Lu3Sc [P6_3/mmc]; DFT (PBEsol); G-modulus: 35 GPa; E: 85 GPa
CrWO4 [Cmmm]; r2SCAN meta-GGA; G-modulus: 118 GPa; E: 304 GPa
graphite (carbon) [P6_3/mmc]; r2SCAN+rVV10; G-modulus: 121 GPa; E: 291 GPa; vs experimental value: shear modulus 9.7 GPa (graphite, polycrystal, 298 K, isotropic graphite, extrapolated to zero porosity), Young's modulus 1000 GPa (graphite, single crystal, whisker, tensile modulus along whisker axis)
Sc3InS6 [C2/c]; r2SCAN+rVV10; G-modulus: 37 GPa; E: 91 GPa
Sc3Sb2Te [Immm]; r2SCAN+rVV10; G-modulus: 44 GPa; E: 109 GPa
Ca4MnTiO8 [P-1]; r2SCAN+U; G-modulus: 67 GPa; E: 176 GPa
Cr2GeSeO8 [Cmmm]; r2SCAN+U; G-modulus: 128 GPa; E: 325 GPa
Na2CdGe2S6 [Cc]; r2SCAN+rVV10; G-modulus: 14 GPa; E: 35 GPa
Sc3MgCu4 [R-3m]; r2SCAN meta-GGA; G-modulus: 47 GPa; E: 121 GPa
tau-Co20Al3B6; r2SCAN meta-GGA; G-modulus: 109 GPa; E: 280 GPa
CaGa2Al2 [I4/mmm]; r2SCAN meta-GGA; G-modulus: 35 GPa; E: 88 GPa
Nd5O4(TeO3)2Cl3 [C2/m]; r2SCAN+rVV10; G-modulus: 30 GPa; E: 78 GPa
MgCd4Te5 [I-4m2]; r2SCAN+rVV10; G-modulus: 13 GPa; E: 36 GPa
Mg2ZnS3 [Cc]; r2SCAN meta-GGA; G-modulus: 25 GPa; E: 66 GPa
WCoSi [Pnma]; r2SCAN meta-GGA; G-modulus: 134 GPa; E: 346 GPa
FeCo3Ge [Cmcm]; r2SCAN meta-GGA; G-modulus: 97 GPa; E: 249 GPa